- monoclinic HfO2 (P21/c), Be on Hf's site, charge 0: r²SCAN (remark: such values missed their lab check; metastable, as the same atoms form a lower defect) O 1s BE shift vs. defect-free bulk in the initial-state approximation (single atom 2.7 Å from the defect centre, higher-valued of 2 environments at this distance) -0.45 eV, initial-state O 1s core-level binding energy shift relative to the pristine crystal, averaged over 2 atoms at 3.4 Å from the defect center (lower value of 2 inequivalent site types at that distance) -0.04 eV, O 1s BE shift vs. defect-free bulk in the initial-state approximation (single atom 3.4 Å from the defect centre, higher-valued of 2 environments at this distance) 0.06 eV, initial-state O 1s core-level binding energy shift relative to the pristine crystal for an atom 4.2 Å from the defect center 0.22 eV, initial-state O 1s core-level binding-energy shift relative to the perfect crystal (single atom 5.8 Å from the defect center, lower value of the 2 inequivalent sites at that distance) -0.16 eV, O 1s BE shift vs. defect-free bulk in the initial-state approximation (single atom 5.8 Å from the defect centre, higher-valued of 2 environments at this distance) 0.25 eV
- monoclinic Ga$_{2}$O$_{3}$, complex formed by lithium on the gallium site and tin on the gallium site, q = -1, 6-fold coordinated Ga site, host Ga–O bond lengths 1.94–2.07 Å: r²SCAN (remark: such values missed their lab check) initial-state O 1s core-level binding energy shift relative to the pristine crystal for an atom 3.3 Å from the defect center -1.39 eV, initial-state O 1s core-level binding-energy shift relative to the perfect crystal (single atom 3.4 Å from the defect center, lower value of the 2 inequivalent sites at that distance) -1.11 eV, O 1s BE shift vs. defect-free bulk in the initial-state approximation (single atom 3.4 Å from the defect centre, higher-valued of 2 environments at this distance) 0.10 eV, initial-state O 1s core-level binding energy shift relative to the pristine crystal for an atom 3.5 Å from the defect center 0.07 eV